Calculated properties

| Crystal | Space group | Case | Theory | Remark | Total magnetic moment per atom [Bohr magnetons per atom] |
|---|---|---|---|---|---|
| MnTiCl6 | R-3 | +1.12% shear deformation between [11-20] and [0001] | r²SCAN | - | 0.62 |
| Pt2Ni | Immm | AFM stacking of FM (001) layers | GGA-PBEsol | - | 0.00 |
| TiTaMn4 | F-43m | - | LAK | doubtful | 0.91 |
| Co2Pd3Ni3 | Pmmm | - | GAM | - | 0.91 |
| Co3Si2 | P4/mmm | in the Co3Al2 lattice | GGA-PBEsol | - | 0.54 |
| CrCoCuSn | P4/nmm | - | MS1 | - | 1.08 |
| RbMnBi | P4/nmm | - | PBEsol+SOC | not the ground state | 1.50 |
| Mn2Fe3Pt2Ni3 | P4/mmm | - | HSE | not the ground state | 2.07 |